Computed values

| formula | symmetry | method | reflectivity at 450 nm [%] | reflectivity at 550 nm [%] | reflectivity at 633 nm [%] | reflectivity at 650 nm [%] |
|---|---|---|---|---|---|---|
| NdPt3 | Pm-3m | r2SCAN | 62 | 60 | 51 | 49 |